Computed values

| crystal | system | theory | remark | log10 of the desorption rate constant in s⁻¹ (200 °C) | log10 of the desorption rate constant in s⁻¹ (300 °C) | log10 of the desorption rate constant in s⁻¹ (400 °C) |
|---|---|---|---|---|---|---|
| atomic Br adsorbed on Si-terminated hexagonal MoSi2(10-11) | - | detailed balance with unit sticking on r²SCAN+rVV10//rev-vdW-DF2 | the same calculation in rev-vdW-DF2 missed its lab check on binding energies; the surface itself rearranges | -20.2 | -14.2 | -10.0 |
| Mo(110) with adsorbed CH$_{2}$CHCHCH$_{2}$ | - | detailed balance with unit sticking on r²SCAN+rVV10//rev-vdW-DF2 | the same calculation in rev-vdW-DF2 missed its lab check on binding energies | -17.0 | -10.8 | -6.5 |
| AlH(CH$_{3}$)Cl adsorbed on RhAl(110) exposing both Al and Rh atoms | - | detailed balance with unit sticking on optB88-vdW//rev-vdW-DF2 | the same calculation in rev-vdW-DF2 missed its lab check on binding energies | -9.4 | -4.8 | -1.6 |
| cyclo[CH$_{2}$CH$_{2}$CH$_{2}$CH$_{2}$CH$_{2}$] in the adsorbed state on the (210) facet of TiSi terminated by silicon (Miller indices for b < c < a) | - | detailed balance with unit sticking on r²SCAN+rVV10//rev-vdW-DF2 | the same calculation in rev-vdW-DF2 missed its lab check on binding energies | 10.4 | 11.3 | 11.9 |
| cyclo[CH(CH(CH3)2)CH2CH2CH(CH3)CH2CH2] adsorbed on Ru(0001) | - | detailed balance with unit sticking on optB88-vdW//rev-vdW-DF2 | the same calculation in rev-vdW-DF2 missed its lab check on binding energies | 3.6 | 6.0 | 7.6 |
| surface-bound Al(N(CH$_{3}$)$_{2}$)2Br on Al$_{3}$Ti(110) with aluminum termination | - | detailed balance with unit sticking on optB88-vdW//rev-vdW-DF2 | the same calculation in rev-vdW-DF2 missed its lab check on binding energies | -10.1 | -4.9 | -1.3 |
| C$_{2}$H$_{2}$ adsorbed on NiSi(111) exposing both Ni and Si atoms | - | detailed balance with unit sticking on rev-vdW-DF2 | this method missed its lab check on binding energies | -11.8 | -6.8 | -3.2 |
| AlH$_{2}$(hfac) on Rh(111) | hfac: hexafluoroacetylacetonate | detailed balance with unit sticking on r²SCAN+rVV10//rev-vdW-DF2 | the same calculation in rev-vdW-DF2 missed its lab check on binding energies; some starts fell apart, so it may be short-lived; the slab's lower magnetic state isn't used | -22.2 | -15.0 | -9.9 |
| Ir(111) with adsorbed C$_{2}$H$_{4}$ | - | detailed balance with unit sticking on rev-vdW-DF2 | this method missed its lab check on binding energies | 2.7 | 5.1 | 6.8 |
| CH$_{3}$CCH* on Al-terminated RuAl(100) | - | detailed balance with unit sticking on optB88-vdW//rev-vdW-DF2 | the same calculation in rev-vdW-DF2 missed its lab check on binding energies; the program warned about an electronic state | -1.2 | 1.9 | 4.1 |
| SiH3OC(CH3)(CHC(CH3)(O)) adsorbed on Ru/Si-terminated CsCl-type RuSi(110) | - | detailed balance with unit sticking on optB88-vdW//rev-vdW-DF2 | the same calculation in rev-vdW-DF2 missed its lab check on binding energies; a lower, chelated state may have been missed | -1.8 | 2.1 | 4.8 |
| Al(CH3)3 adsorbed on Al/Sc-terminated Al3Sc(111) | - | detailed balance with unit sticking on rev-vdW-DF2 | this method missed its lab check on binding energies | 6.8 | 8.6 | 9.9 |
| Al(C2H5)2(acac) adsorbed on Al/Ni-terminated NiAl(110) | acac: acetylacetonate | detailed balance with unit sticking on optB88-vdW//rev-vdW-DF2 | the same calculation in rev-vdW-DF2 missed its lab check on binding energies | 8.9 | 11.0 | 12.4 |
| BH2N(C(CH3)(NCH(CH3)2))(CH(CH3)2) adsorbed on Co(0001) | - | detailed balance with unit sticking on r²SCAN+rVV10//rev-vdW-DF2 | the same calculation in rev-vdW-DF2 missed its lab check on binding energies | -7.8 | -2.9 | 0.6 |
| Cu(111) with adsorbed SiH(CH$_{3}$)$_{3}$ | - | detailed balance with unit sticking on optB88-vdW//rev-vdW-DF2 | the same calculation in rev-vdW-DF2 missed its lab check on binding energies | 9.1 | 10.1 | 10.8 |
| CH$_{3}$CCH on Ni-terminated delta-Ni$_{2}$Si(100) (axes b < a < c) | - | detailed balance with unit sticking on RPBE//rev-vdW-DF2 | the same calculation in rev-vdW-DF2 missed its lab check on binding energies | 5.9 | 7.9 | 9.2 |
| SiI$_{2}$* on Si-terminated CoSi$_{2}$(111) | - | detailed balance with unit sticking on r²SCAN+rVV10//rev-vdW-DF2 | the same calculation in rev-vdW-DF2 missed its lab check on binding energies | -12.6 | -7.4 | -3.8 |
| Al(CH3CH(CH2)CH3)2(dmap) adsorbed on Al-terminated θ-CuAl2(001) | dmap: 1-dimethylamino-2-propoxide | detailed balance with unit sticking on rev-vdW-DF2 | this method missed its lab check on binding energies | 1.1 | 4.3 | 6.4 |
| SiF3I adsorbed on Si-terminated C49-TiSi2(021) (axes a < c < b) | - | detailed balance with unit sticking on r²SCAN+rVV10//rev-vdW-DF2 | the same calculation in rev-vdW-DF2 missed its lab check on binding energies | 13.2 | 13.7 | 13.9 |
| CH$_{3}$F* on Al-terminated Al$_{3}$Ta(110) | - | detailed balance with unit sticking on rev-vdW-DF2 | this method missed its lab check on binding energies | 12.2 | 12.5 | 12.7 |
| C$_{2}$H$_{2}$ adsorbed on IrAl(110) exposing both Al and Ir atoms | - | detailed balance with unit sticking on r²SCAN+rVV10//rev-vdW-DF2 | the same calculation in rev-vdW-DF2 missed its lab check on binding energies | -15.1 | -9.5 | -5.6 |
| amidinate species AlH$_{2}$(Me-amd) adsorbed on a (111)-oriented nickel surface | Me-amd: N,N'-dimethylacetamidinate | detailed balance with unit sticking on rev-vdW-DF2 | this method missed its lab check on binding energies; some starts fell apart, so it may be short-lived | -2.2 | 1.7 | 4.3 |
| Ti(CH3CH(CH3)O)4 adsorbed on N/Ti-terminated TiN(100) | - | detailed balance with unit sticking on r²SCAN+rVV10//rev-vdW-DF2 | the same calculation in rev-vdW-DF2 missed its lab check on binding energies | -25.4 | -16.9 | -11.0 |
| W(110) with adsorbed WCl$_{5}$ | - | detailed balance with unit sticking on r²SCAN+rVV10//rev-vdW-DF2 | the same calculation in rev-vdW-DF2 missed its lab check on binding energies; some starts fell apart, so it may be short-lived | -46.4 | -35.2 | -27.3 |